Compound	System	Method	Remark	Result
biaxially strained (−3.0%) clean Si(001)-(2×1)	neutral N atom on Si's site, cell cross-section 2.22 nm² parallel to the surface	rev-vdW-DF2//r²SCAN+rVV10	r2SCAN+rVV10 missed its lab check; includes a rearrangement of the surface; the dopant has lost some of that site's bonds	segregation energy from the ninth to the second atomic layer, negative if favourable -0.92 eV
clean Si(001)-2×1 terminated by a monolayer of Ge	neutral Bi atom on Si's site, cell cross-section 2.36 nm² parallel to the surface	HSE06-D3(BJ)//r²SCAN+rVV10	r2SCAN+rVV10 missed its lab check; its electronic state is in doubt; may include the trapping of the dopant's carrier; the reference's carrier lies at the surface, so it depends on that one's depth	segregation energy from the ninth to the second atomic layer, negative if favourable -0.89 eV; segregation energy to the 3rd atomic layer from the 9th, between the dimer rows (negative = energetically favored) -0.41 eV; E_seg(9→3), site below a dimer row, negative = favourable -0.13 eV; ΔE_seg (L9 → L4, trough site between dimer rows), <0 favourable -0.39 eV; layer-9-to-layer-4 segregation energy, beneath-dimer-row position, negative values favour segregation -0.22 eV; E_seg, 9th → 6th layer (negative if favorable) -0.15 eV
biaxially strained (−3.0%) clean Si(001)-(2×1)	neutral Al atom on Si's site, cell cross-section 2.22 nm² parallel to the surface	HSE06-D3(BJ)//r²SCAN+rVV10	r2SCAN+rVV10 missed its lab check; includes a rearrangement of the surface; its electronic state is in doubt; may include the trapping of the dopant's carrier	segregation energy from the ninth to the second atomic layer, negative if favourable -0.76 eV; E_seg(9→3), site below a dimer row, negative = favourable -0.80 eV; layer-9-to-layer-4 segregation energy, beneath-dimer-row position, negative values favour segregation -0.30 eV
clean Si(001)-2×1	neutral Te atom on Si's site, 2.36 nm² cell	RPBE//r²SCAN+rVV10	r2SCAN+rVV10 missed its lab check; a structure isn't fully relaxed; may include the trapping of the dopant's carrier	segregation energy from the ninth to the second atomic layer, negative if favourable -1.23 eV; E_seg, 9th → 6th layer (negative if favorable) -0.26 eV
clean Si(001)-2×1 terminated by a monolayer of Sb	neutral Bi atom on Si's site, cell cross-section 2.36 nm² parallel to the surface	r²SCAN+rVV10	this method missed its lab check; includes a rearrangement of the surface	segregation energy from the ninth to the second atomic layer, negative if favourable -0.58 eV; E_seg(9→3), site below a dimer row, negative = favourable 0.22 eV; layer-9-to-layer-4 segregation energy, beneath-dimer-row position, negative values favour segregation 0.17 eV
Ge(001)-(2×1)-Cl surface	neutral Bi atom on Ge's site, cell cross-section 1.28 nm² parallel to the surface	RPBE//r²SCAN+rVV10	r2SCAN+rVV10 missed its lab check	segregation energy from the ninth to the second atomic layer, negative if favourable -0.29 eV; segregation energy to the 3rd atomic layer from the 9th, between the dimer rows (negative = energetically favored) -0.17 eV; E_seg(9→3), site below a dimer row, negative = favourable -0.22 eV; ΔE_seg (L9 → L4, trough site between dimer rows), <0 favourable -0.19 eV; layer-9-to-layer-4 segregation energy, beneath-dimer-row position, negative values favour segregation -0.09 eV; E_seg, 9th → 6th layer (negative if favorable) -0.12 eV